transition-state theory on optB88-vdW//r2SCAN+rVV10 run on amorphous MoO3 with 4.1 OH/nm² (model of the native oxide on Mo), reaction Ru(tmm)(CO)3 → Ru(tmm)(CO)2* + CO (Ru(tmm)(CO)3 = tricarbonyl(trimethylenemethane)ruthenium) at a full inhibitor layer of butanethiol (bound by BuSH + OH* → C4H9S* + H2O; 4.1 per nm²), less one molecule per cell,, 10 Pa gas pressure, 1.46 nm² cell (remark: not checked against measurements; from a constrained structure, not a true saddle; one patch of a glass that a learned potential made; with estimated vibrations) finished: log10 of the first-order rate constant for reaction of the adsorbed species, in s⁻¹, at 250 °C = -6.4
RPBE//r2SCAN+rVV10 run on bare ruthenium(0001), reaction C4H11O3Si* + H2 → Si(nBu)(OH)3 + H* at a full inhibitor layer of butyltrihydroxysilane (bound by Si(nBu)(OH)3 → SiC4H11O3* + ½ H2; 5.1 per nm²), surface cell area 1.57 nm² (remark: r2SCAN+rVV10 missed its lab check on layers' densities and losses; other bonds change too) finished: final-state energy with products adsorbed, relative to reactants at infinite separation = 0.65 eV, overall reaction energy, separated reactants to separated products = -1.86 eV, product desorption energy = -2.51 eV
transition-state theory on rev-vdW-DF2//r2SCAN+rVV10 run on bare copper(111), reaction [C6H6N]* + HfCp2Me2 → Me* + [C6H6N]Hf(C5H5)2Me (HfCp2Me2 = bis(cyclopentadienyl)dimethylhafnium) at a full inhibitor layer of aniline (bound by aniline → C6H6N* + ½ H2; 5.4 per nm²), 10 Pa gas pressure, 1.48 nm² cell (remark: not checked against measurements; a higher saddle may lie on the way; a surface atom is drawn up, over an unknown barrier; an inhibitor lifts off the surface, over an unknown barrier; from a constrained structure, not a true saddle; includes a rearrangement of the surface; the top may be a constrained point on the way into the layer; with estimated vibrations) finished: Arrhenius activation energy of the reaction from the adsorbed state at 250 °C = 1.62 eV, log10 of the first-order rate constant for reaction of the adsorbed species, in s⁻¹, at 250 °C = -3.6, log10 of the rate constant of the reverse reaction in s⁻¹ at 250 °C = 0.8, base-10 logarithm of the reactive sticking coefficient, 250 °C = -18.2
ωB97M-V//r2SCAN+rVV10 run on amorphous HfO2 with 6.7 OH per nm², reaction HfCl4 → HfCl3* + Cl* at a full inhibitor layer of FC6H4NH2 (bound by FC6H4NH2 + OH* → C6H5NF* + H2O; 3.3 per nm²), 1.19 nm² cell (remark: not checked against measurements; one patch of a glass that a learned potential made) finished: final-state energy with products adsorbed, relative to reactants at infinite separation = -2.13 eV
HSE06-D3(BJ)//r2SCAN+rVV10 run on hydroxylated monoclinic ZrO2(-111), with 4.5 bridging OH per nm², reaction O-H* + MoCl5 → O-MoCl4* + HCl at a full inhibitor layer of butanal (bound by butanal + H* → C4H9O*; 3.0 per nm²), less one molecule per cell,, 1.33 nm² cell (remark: not checked against measurements) finished: TS energy relative to separated reactants = -1.26 eV, ETS − EIS, with the adsorbed state as initial state (IS) = 0.59 eV, ΔE‡ shift of the TS level by the inhibitor (inhibited − uninhibited, best site on each) = 1.18 eV, final-state energy with products adsorbed, relative to reactants at infinite separation = -2.28 eV, overall reaction energy, separated reactants to separated products = -1.96 eV
r2SCAN+rVV10 run on bare tungsten(110), reaction MoF6 → MoF5* + F* at a full inhibitor layer of aniline (bound by aniline → C6H6N* + ½ H2; 2.7 per nm²), less one molecule per cell,, surface cell area 1.48 nm² (remark: an unconfirmed saddle) finished: Bader charge on the reacting Mo atom in the transition state = 2.02 e, Bader charge on the reacting F atom in the transition state = -0.75 e
optB88-vdW//r2SCAN+rVV10 run on clean TiN(100), reaction MoOCl4 → MoOCl3* + Cl* at a full inhibitor layer of 3-hexyne (bound by hexyne → C6H9* + ½ H2; 2.8 per nm²), less one molecule per cell,, surface cell area 1.78 nm² (remark: not checked against measurements; its electronic state is in doubt) finished: TS energy relative to separated reactants = -4.16 eV, ETS − EIS, with the adsorbed state as initial state (IS) = 0.54 eV, ΔE‡ shift of the TS level by the inhibitor (inhibited − uninhibited, best site on each) = 0.61 eV, final-state energy with products adsorbed, relative to reactants at infinite separation = -4.34 eV
ωB97M-V//r2SCAN+rVV10 run on OH-terminated amorphous SiO2 (4.1 OH nm⁻²), reaction RuCpEt(CO)2 → Ru(C5H5)Et(CO)* + CO (RuCpEt(CO)2 = dicarbonyl(cyclopentadienyl)(ethyl)ruthenium) at a full inhibitor layer of acetic acid (bound by AcOH + OH* → C2H3O2* + H2O; 3.4 per nm²), surface cell area 1.45 nm² (remark: not checked against measurements; an unconfirmed saddle; one patch of a glass that a learned potential made; the slab has a lower form) finished: TS energy relative to separated reactants = 1.27 eV, ETS − EIS, with the adsorbed state as initial state (IS) = 2.06 eV, ΔE‡ shift of the TS level by the inhibitor (inhibited − uninhibited, best site on each) = 0.16 eV
transition-state theory on r2SCAN+rVV10 run on OH-terminated amorphous Al2O3 (7.2 OH nm⁻²), reaction O-H* + SiMe2Cl2 → O-SiMe2Cl* + HCl (SiMe2Cl2 = dichlorodimethylsilane), 10 Pa gas pressure, 1.11 nm² cell (remark: this method missed its lab check on sticking probabilities; a lower path may exist; an adduct forms first, over the path's highest saddle; one patch of a glass that a learned potential made; the slab has a lower form) finished: base-10 logarithm of the reactive sticking coefficient, 250 °C = -3.8
transition-state theory on r2SCAN+rVV10 run on amorphous Si3N4 with 4.3 NH2 and 4.3 NH per nm², carrying the product of N-H* + MoCp2H2 → N-MoH2(C5H5)* + CpH, reaction MoH2(C5H5)* + H2 → MoH3(C5H5)* + H* (with that H on an atom that held the fragment), 10 Pa gas pressure, 1.16 nm² cell (remark: not checked against measurements; includes a rearrangement of the surface; its edge-sharing tetrahedra may be unusually reactive; one patch of a glass that a learned potential made; the slab has a lower form) finished: Arrhenius activation energy of the reaction from the adsorbed state at 250 °C = 0.73 eV, log10 of the first-order pre-exponential factor for reaction of the adsorbed species in s⁻¹ at 250 °C = 13.2, log10 of the first-order rate constant for reaction of the adsorbed species, in s⁻¹, at 250 °C = 6.2, log10 of the site-normalized forward reaction rate in s⁻¹ at 250 °C, treating the reaction as irreversible = -3.3
transition-state theory on optB88-vdW//r2SCAN+rVV10 run on non-crystalline RuO2 skin on Ru(0001) carrying 3.8 OH groups per nm² (native oxide of ruthenium, modelled), reaction [C4H11O3P]* + Ru(tmm)(CO)3 → [C4H11O3P]Ru(tmm)(CO)2* + CO (Ru(tmm)(CO)3 = tricarbonyl(trimethylenemethane)ruthenium) at a full inhibitor layer of butylphosphonic acid (bound by BuPO3H2 + OH* → PC4H10O3* + H2O; 3.8 per nm²), 10 Pa gas pressure, 1.57 nm² cell (remark: not checked against measurements; its electronic state is in doubt; one patch of a glass that a learned potential made; with estimated vibrations) finished: Arrhenius activation energy of the reaction from the adsorbed state at 250 °C = 1.86 eV, log10 of the first-order rate constant for reaction of the adsorbed species, in s⁻¹, at 250 °C = -5.1, log10 of the rate constant of the reverse reaction in s⁻¹ at 250 °C = 6.3, Arrhenius-form activation energy for release of the gaseous product from the surface at 250 °C = 0.48 eV, log10[k_des(product) (s⁻¹)] at 250 °C = 9.7, base-10 logarithm of the reactive sticking coefficient, 250 °C = -15.3
optB88-vdW//r2SCAN+rVV10 run on clean NiSi(010) (Pnma setting, b the shortest axis), reaction RuCp2 → C10H9Ru* + H* (by C-H scission; RuCp2 = bis(cyclopentadienyl)ruthenium), surface cell area 1.13 nm² (remark: r2SCAN+rVV10 missed its lab check on barriers; a higher saddle may lie on the way; crowded by its periodic images; the slab has a lower form) finished: TS energy relative to separated reactants = -0.54 eV